Calculated properties

Crystal & Symmetry & System & Functional & Remark & Result \\
\hline
Si₂H₆ adsorbed on Ru(0001) already carrying 11.8 F adatoms per square nanometre & - & slab cell with a surface area of 1.02 nm² & rev-vdW-DF2 & it may split as it lands & total net Bader charge summed over the adsorbate atoms 0.62 e; adsorption-induced work function shift Δφ -0.48 eV; highest harmonic vibrational frequency of the adsorbate 2241 cm-1 \\
AlN & P6₃mc, no. 186 & substitutional Ti on the Al site at a pure-edge threading dislocation (b = a), Burgers vector 1/3⟨11-20⟩, line along [0001], glide plane (1-100), core structure: 4 ring, one defect per 10.0 Å of line & DFT-r2SCAN & this method missed its lab check in Si; the clean core has a lower form, which was corrected for & Eb to the dislocation (Eb > 0 attractive), EF − E_VBM = 0.56 eV 1.04 eV; Eb to the dislocation (Eb > 0 attractive), EF − E_VBM = 3.09 eV 1.88 eV \\
amorphous oxide with a metal composition of In:Ga:Zn = 1:4:1 & - & O atom (bonded to 1 In and 2 Ga; 3.88 Å from the defect) at interstitial H (charge -1; as a hydroxyl; nearest metals Ga at 2.5 Å, In at 2.7 Å, In at 2.8 Å, In at 3.2 Å and Ga at 3.2 Å) & HSE06 on r2SCAN geometries & such values missed their lab check; a learned potential made the glass; metals trap two of the electrons, and in HSE06 such forms are almost never as stable as charge +1 & nuclear quadrupole coupling constant C_Q of ¹⁷O 4.99 MHz \\
β-Si3N4(0001) with 6.0 NH2 and 6.0 NH per nm² & - & band of the N-H stretch of weakly hydrogen-bonded NH bonded to Hf and Si (one mode per cell) at the reacting site after the step N-Hf(NH2)(NEtMe)2* + NH3 → N-Hf(NH2)2(NEtMe)* + HNEtMe (earlier: Hf(NEtMe)4 binds at N-H and loses NEtMe as HNEtMe, then NH3 replaces the grafted group's NEtMe with NH2, releasing HNEtMe), 1.5 nm² cell & r2SCAN+rVV10 & not checked against measurements; the product may have lower forms & integrated IR absorption intensity per cell, polarised along the surface normal 2.2 km/mol \\